We ran DFT-PBEsol on a neutral Ba vacancy (V_{Ba}) in As2AuBaIn (P3m1, no. 156) (cell size N_atoms = 30) (remark: doubtful) and found that its net magnetic moment of the simulation cell (spin only) is 0.153 μB and its largest local spin magnetic moment μ_spin is 0.014 μB.
We ran DFT-PBEsol on Al2AsInP2 (P3m1, no. 156) and found that its bulk elastic modulus is 74 GPa.
We ran SCAN on a neutral O vacancy (V_{O}) (site 1 of 4) in ordered Sn0.5Ge0.25Si0.25O2 (Cmm2, no. 35) (24-atom cell, chemical potentials of the pure elements) (remark: doubtful: it includes the strain energy of another functional's geometry) and found that its E_form is 4.5 eV.
We ran DFT-PBEsol on Ba2O6PbSn (P4/mmm, no. 123) and found that its average volume per atom is 15 Å³ per atom.
When AlCo2Rh (Pmmm, no. 47) is calculated with PET-OMat-S (machine-learned potential), the average volume per atom is 12 Å³ per atom.
We ran DFT-r2SCAN on a neutral Na vacancy (V_{Na}) in LaNaOSe (R3m, no. 160) (28-atom cell, chemical potentials of the pure elements) and found that its E_form is 2.7 eV.
When a two-dimensional structure of Cl2I2MnNi (Cm, no. 8) (1-layer) is calculated with rev-vdW-DF2, the largest local spin magnetic moment μ_spin is 4.347 μB.
When the (111) surface of nickel disilicide (NiSi2) (Fm-3m, no. 225) (15.6 Å thick film) is calculated with DFT-PBE, the electronic DOS in a window of about ±0.2 eV centered on the Fermi energy is 0.323 states/eV per atom.
We ran DFT-PBE on InLaPt (P-62m, no. 189) and found that its electronic DOS in a window of about ±0.2 eV centered on the Fermi energy is 0.722 states/eV per atom.
We ran DFT-r2SCAN on CrO4W (P-42_1m, no. 113) and found that its largest local spin magnetic moment μ_spin is 2.150 μB.
When a neutral Sc vacancy (V_{Sc}) (5-fold site) in O4Sc2Zn (R3m, no. 160) (28-atom cell, chemical potentials of the pure elements) is calculated with MACE-MPA-0 (machine-learned potential), the E_form is 11.4 eV.
We ran DFT-PBE on BaSrTi2O6 (R3m) and found that its orientationally averaged electronic relative permittivity εr,∞ is 5.700, its polarization-averaged long-wavelength refractive index is 2.387 and its birefringence (ne − no) is -0.108. In the lab, Ba0.5Sr0.5TiO3 (alloy, Pm-3m) shows an electronic permittivity of 5.37 (298 K, square of refractive index, film deposited at 0% OMR, refractive index squared) and a refractive index of 2.37 (film, at 600 nm, 298 K).
We ran DFT-r2SCAN on the (110) surface of gray tin (elemental tin) (18.8 Å slab, dangling bonds saturated with H) and found that its electron work function is 4.6 eV.
We ran DFT-PBEsol on LaNi2Si (R-3m, no. 166) and found that its theoretical band gap is 0.0 eV.
We ran DFT-PBE on AgAuI2In2N2 (C2, no. 5) and found that its average volume per atom is 25 Å³ per atom.
We ran DFT-PBE on the Bi3Pt2Sb(0001) surface (R-3, no. 148) (7.9 Å thick film) and found that its theoretical band gap is 0.0 eV.